The (11-20) surface of C7Si in P3m1 (4.0 Å film) was studied in PET-OMAD-S (machine-learned potential), where its surface energy equals 2.5 J/m^2.
Within PBEsol, ZrWC2 in P-6m2 is found to have a density of states N(E) averaged over approximately E_F ± 0.4 eV of 0.580 states/eV per atom.